Computed values

crystal  space group  system  method  remark  result
tetragonal ZrIn2Al(100) surface  I4/mmm, no. 139  4.1 Å film  SCAN+rVV10  doubtful: it includes the strain energy of another functional's geometry  surface energy 1.49 J/m²
monoclinic Ba4PtAg2(110) surface  C2/m, no. 12  9.0 Å film  optB88-vdW  -  density of states within about 0.2 eV of the Fermi level 0.720 states/eV per atom
tetragonal HgZn2SSe2  I-4m2, no. 119  -  Stillinger-Weber (force field)  -  bulk modulus 69 GPa
AlB2-type hafnium diboride  P6/mmm, no. 191  tantalum at the hafnium position, 1 in 8  r²SCAN+SOC  -  density of states within about 0.4 eV of the Fermi level 0.129 states/eV per atom